Computed values

[r2SCAN+rVV10] Cs3K(TeO3)2 (P-3m1, trigonal): VB1–VB2 splitting = 0.00 eV
[r2SCAN+U] Na4CoRh3O8 (R-3m, rhombohedral): VB1–VB2 splitting = 0.12 eV